Task: estimate the DFT (PBEsol) result for CaBeGe (P-6m2).
Answer: superconducting coherence length in the clean limit 1265 nm, product λ⟨ω²⟩ of EPC constant and mean square phonon frequency 443 meV², relative spread of the superconducting gap Δk across the Fermi surface 97 %, intrinsic London penetration depth 64 nm and ω_log 21.6 meV